Simulation summary

1. Ni₄O₇Si in P6₃, hexagonal: PBE+U net magnetization 0.00 μB per atom
2. spinel CdCr2S4 in Fd-3m: LAK net magnetization 0.86 μB per atom [experiment: saturation moment per atom = 0.793 μB (spinel, single crystal, 4.2 K, vapor transport grown)]
3. cobalt blue (Al₂CoO₄), +3.6% biaxial strain in the (001) plane, other dimensions held: GGA-PBEsol net magnetization 0.00 μB per atom
4. Fe2Co4InSb in R-3m, +6.75% shear strain between [11-20] and [1-100]: GGA-PBE net magnetization 1.40 μB per atom
5. 2H-BaMnO3 in P63/mmc, -1.5% biaxial strain in the (0001) plane: GGA-PBEsol net magnetization 0.60 μB per atom
6. Co₁₅Ga₂Gd₂ in R3̄m, rhombohedral: PBE+U net magnetization 0.35 μB per atom
7. V3Ni3As2 in C2: GGA-PBE net magnetization 0.00 μB per atom
8. Co₂FeMnNi₄ in Pmm2, orthorhombic: RPBE net magnetization 1.48 μB per atom
9. Cr₃LiO₈ in Pnnm, orthorhombic, spins ferromagnetic: r²SCAN net magnetization 0.25 μB per atom
10. Sn2VSe6, sheet: r²SCAN net magnetization 0.12 μB per atom
11. Sr3Co8C6 in Fmmm: GGA-PBE net magnetization 0.19 μB per atom
12. AlCo in R3̄m, rhombohedral, spins alternating (11-20) planes: GGA-PBE net magnetization 0.00 μB per atom
13. CoFe₂Rh in P4/mmm, tetragonal, +1.12% shear strain between [100] and [001]: GGA-PBE net magnetization 2.14 μB per atom
14. B20 MnSi, -1% biaxial strain in the (001) plane: GGA-PBEsol net magnetization 0.47 μB per atom [experiment: unstrained MnSi (P213): saturation moment per atom = 0.2 μB (magnetization measurement)]
15. BaO₆Ru₂Sr in P4/mmm, tetragonal, -4.5% biaxial strain in the (001) plane, other dimensions held: LDA (remark: doubtful) net magnetization 0.00 μB per atom
16. FeNiPt₂ in Cmmm, orthorhombic, +1% biaxial strain in the (001) plane: GGA-PBE net magnetization 0.00 μB per atom